First-principles data

PdRb$_{2}$S$_{2}$ (Immm, #71), +1% uniaxial strain along [100]
functional: WC
calculated smallest valence-to-conduction band gap at the same k-point: 1.479 eV

L12 Fe3Pt (Pm-3m)
functional: AM05
electronic DOS in a window of about ±0.2 eV centered on the Fermi energy: 1.163 states/eV per atom
average v$_{F}$: 3.156 10⁵ m/s
spin polarization P close to the Fermi level: -36.83 %
maximum atom-resolved spin moment: 2.575 μB
observed: ordered moment = 2.7 μB (ordered fcc, for Fe)

epsilon-indium sulfide
functional: DFT-LDA
heat of formation: -0.68 eV/atom
observed: In2S3 (I41/amd): formation enthalpy = -355.8 kJ/mol (298 K)

Ge2Te3Se (Cm)
functional: rVV10
density: 5.092 g/cm^3
average nearest-neighbour interatomic distance: 2.572 Å
cell length a: 11.50 Å
lattice constant b: 6.507 Å
c-axis length: 6.248 Å
lattice parameter β (conventional cell): 122.1 deg

Cu3Au-type CdPt$_{3}$
functional: AM05
lowest zone-center optical phonon frequency (negative if imaginary): 117.5 cm-1

MgCdHgSnO₄ (#8)
functional: DFT (r2SCAN)
heat of formation: -1.38 eV/atom

Al$_{3}$P$_{2}$Sb (I-4m2, #119), +2% uniaxial strain along [001], other dimensions held
functional: hybrid DFT (HSE06)
calculated bandgap: 1.54 eV

Al$_{4}$HfSc (F-43m, #216)
functional: MS1
heat of formation: -0.46 eV/atom